Calculated properties

## monoclinic HfO2(010) between TiN(001) electrodes, Hf atom (bonded to 5 O at 1.99 to 2.21 Å and 1 N at 2.17 Å; bonded to the added O; 2.2 Å into the monoclinic HfO2(010) from the electrode's outer plane) at interstitial O (2.1 Å into the monoclinic HfO2(010) from the electrode's outer plane) in a stack
r²SCAN ΔSCF results
remark: atoms' shifts narrowly missed their lab check; one small model of the interface; the stack has a lower, rebuilt form; includes a wider rearrangement of the stack; atoms move off their sites; a final state screened by an electron from the metal, up to 1 eV under the poorly screened one; the oxide's binding energies are probably too high
Hf 4f XPS binding energy difference (solid vs. Fermi level minus gas-phase HfF4 vs. vacuum level): -8.82 eV